DFT results

Formula & Space group & Theory & Calculated bandgap energy [eV] \\
\hline
Ti4SnON2 & P-6m2 & hybrid DFT (HSE06) & 0.00 \\
rhombohedral Ag5 Cl8 Na3 & R-3m & hybrid DFT (HSE06) & 3.02 \\
tetragonal As5 Co5 Ta4 & I-4 & GW (G0W0 from r2SCAN) & 1.43 \\
monoclinic Cu2 Hg1 In2 S5 & Cm & hybrid DFT (HSE06) & 0.75 \\
monoclinic La1 Lu3 S6 & P2$_{1}$/m & hybrid DFT (HSE06) & 1.78 \\
tetragonal Al1 At4 Cu1 & I-4 & r2SCAN+rVV10 & 1.96 \\
monoclinic P1 S2 Se1 Zn1 & C2/m & hybrid DFT (HSE06) & 2.79 \\
Y2PbAt2 & R-3m & r2SCAN+rVV10 & 0.29 \\
monoclinic Ru1 Si1 Y2 & P2$_{1}$/m & hybrid DFT (HSE06) & 0.00 \\
orthorhombic Ga1 Mg1 Mo1 O4 & Imma & hybrid DFT (HSE06) & 2.85 \\
monoclinic F1 H1 K1 O3 P1 & P2$_{1}$ & DFT (r2SCAN) & 6.04 \\
NaLi3Si6 & Pnma & hybrid DFT (HSE06) & 0.47 \\